Simulation summary

[HSE06 hybrid DFT] monoclinic HfO2 (P21/c), vanadium (V, which isn't a vacancy) on Hf's site, charge 0, spin 1/2, about C1 symmetry, nucleus: Hf with 7 O at 2.04 to 2.24 Å, 3.39 Å from the atom with the most spin (remark: hardly checked against measurements for such a metal; the isotropic part lacks core polarization): A_iso(¹⁷⁷Hf) = 11.8 MHz, ¹⁷⁷Hf dipolar HFC A_dip (A∥ = A_iso + 2A_dip) = 0.55 MHz